Calculated properties

At the HSE06 hybrid DFT level, ScCu4Cd [F-43m] (remark: without LO-TO splitting) shows a maximum zone-center phonon frequency (no LO-TO splitting) of 288 1/cm.
At the GGA-PBEsol level, MgTi3Cu4 [R-3m] (remark: without LO-TO splitting) shows a maximum zone-center phonon frequency (no LO-TO splitting) of 298 1/cm.
At the r2SCAN+D3(BJ) level, triclinic C₁₆H₂₂Br₆F₂As₂Sn [#2] (remark: without LO-TO splitting) shows a maximum zone-center phonon frequency (no LO-TO splitting) of 3208 1/cm.
At the PET-MAD-S 1.6 (machine-learned potential) level, Ga4AlSb5 [Cm] (remark: without LO-TO splitting) shows a maximum zone-center phonon frequency (no LO-TO splitting) of 320 1/cm.